Simulation summary

anatase TiO2 with 2 B for Ti and 1 O vacancy in 16 formula units, lowest arrangement found, stress-free, space group P-1
functional: r2SCAN+rVV10
remark: not checked against measurements
mean titanium–ligand distance: 1.931 Å
minimum first-shell bond length R_min of Ti: 1.798 Å
effective number of nearest neighbors around Ti: 5.6
maximum titanium offset with respect to its site in the ideal structure: 0.33 Å
mean boron–ligand distance: 1.372 Å
minimum first-shell bond length R_min of B: 1.350 Å

TiO2 (anatase), film orientation: (101), biaxial strain: -2%, SG: C2/m
functional: r2SCAN+rVV10
remark: not checked against measurements
mean titanium–ligand distance: 1.933 Å
minimum first-shell bond length R_min of Ti: 1.896 Å
effective number of nearest neighbors around Ti: 5.9
maximum titanium offset with respect to its site in the ideal structure: 0.06 Å
maximum oxygen offset with respect to its site in the ideal structure: 0.06 Å

anatase TiO2 with 1 Ga for Ti and 1 Ta for Ti in 16 formula units, lowest arrangement found, stress-free, space group Pmm2
functional: r2SCAN+rVV10
remark: not checked against measurements
mean titanium–ligand distance: 1.946 Å
effective number of nearest neighbors around Ti: 5.9
mean gallium–ligand distance: 1.967 Å
effective number of nearest neighbors around Ga: 5.9
mean tantalum–ligand distance: 1.967 Å
effective number of nearest neighbors around Ta: 5.9

TiO2 (rutile), (110) film strained 50% of the way to the lattice of MoO2, space group Imma
functional: r2SCAN+rVV10
remark: not checked against measurements
mean titanium–ligand distance: 1.941 Å
minimum first-shell bond length R_min of Ti: 1.856 Å
effective number of nearest neighbors around Ti: 5.7
maximum titanium offset with respect to its site in the ideal structure: 0.14 Å
maximum oxygen offset with respect to its site in the ideal structure: 0.01 Å